Compound & Symmetry & Case & Method & Remark & Result \\
\hline
wolframite indium tantalate & P2/c & gap: HSE06, wavelength: 589, thickness: 500 & r2SCAN & - & calculated Kane energy of the transition across the least direct gap 0.18 eV \\
CuInSeS & I212121 & gap: HSE06, wavelength: 1310, thickness: 500 & r2SCAN & - & calculated Kane energy of the transition across the least direct gap 1.41 eV \\
lutetium tellurate (Lu₂TeO₆) & P4₂/mnm & - & r2SCAN & - & calculated Kane energy of the transition across the least direct gap 0.00 eV \\
CuIn₂PS₂ & I4̄m2 & - & r2SCAN & - & calculated Kane energy of the transition across the least direct gap 1.36 eV \\
RbInTe₂ & I4/mcm & - & r2SCAN & - & calculated Kane energy of the transition across the least direct gap 0.00 eV \\
Zn3BeS4 & I-42m & - & r2SCAN & - & calculated Kane energy of the transition across the least direct gap 7.50 eV \\
CaFe2O4-type strontium yttrium oxide & - & - & r2SCAN & - & calculated Kane energy of the transition across the least direct gap 0.00 eV \\
Cs3AlO3 & P21/c & gap: HSE06, wavelength: 589, thickness: 500 & r2SCAN & - & calculated Kane energy of the transition across the least direct gap 0.21 eV \\
Ca2SnO4 & Pbam & - & r2SCAN & - & calculated Kane energy of the transition across the least direct gap 0.00 eV \\
Ga3AlO6 & P-1 & - & r2SCAN & - & calculated Kane energy of the transition across the least direct gap 2.50 eV \\
SnGeO4 & Cmmm & - & r2SCAN & - & calculated Kane energy of the transition across the least direct gap 0.00 eV \\
TmMn2O5 & Pbam & gap: HSE06, wavelength: 365, thickness: 500 & r2SCAN & 4f levels left out & calculated Kane energy of the transition across the least direct gap 0.00 eV \\
YAlN₂ & Pna2₁ & - & r2SCAN & - & calculated Kane energy of the transition across the least direct gap 0.01 eV \\
ScAl₃N₄ & Amm2 & - & r2SCAN & - & calculated Kane energy of the transition across the least direct gap 0.02 eV \\
chalcopyrite MgSiAs2 & I-42d & - & r2SCAN & - & calculated Kane energy of the transition across the least direct gap 0.00 eV \\
CdAl₄As₄Se & R3m & - & r²SCAN+rVV10 & - & calculated Kane energy of the transition across the least direct gap 7.25 eV \\
hafnium germanate (HfGeO₄) & I4₁/a & - & r2SCAN & - & calculated Kane energy of the transition across the least direct gap 0.05 eV \\
Ta₂VO₆ & P4₂/mnm & - & r²SCAN+U & - & calculated Kane energy of the transition across the least direct gap 0.00 eV; calculated height of the onset of absorption above the band gap 0.21 eV; birefringence at 589 nm 0.644; refractive index at 589 nm 2.13 \\
ZnAlAsS & R3m & gap: HSE06, wavelength: 589, thickness: 500 & r²SCAN+rVV10 & - & calculated Kane energy of the transition across the least direct gap 1.35 eV \\
Ni₂V₄O₉ & Cc & - & r²SCAN+U & - & calculated Kane energy of the transition across the least direct gap 0.02 eV; calculated height of the onset of absorption above the band gap 0.03 eV; birefringence at 589 nm 0.191; refractive index at 589 nm 2.20 \\
KCuZnTe₂ & I4̄m2 & - & r²SCAN+rVV10 & - & calculated Kane energy of the transition across the least direct gap 0.88 eV \\
Nd₂(CN₂)NCl & Cmmm & gap: HSE06, wavelength: 589, thickness: 500 & r²SCAN+rVV10 & 4f levels left out & calculated Kane energy of the transition across the least direct gap 1.17 eV \\
chalcopyrite AgGaS2 & I-42d & - & r²SCAN+rVV10 & - & calculated Kane energy of the transition across the least direct gap 2.15 eV \\
Ca₂TmNbO₆ & Imm2 & gap: HSE06, wavelength: 193, thickness: 500 & r2SCAN & 4f levels left out & calculated Kane energy of the transition across the least direct gap 0.01 eV \\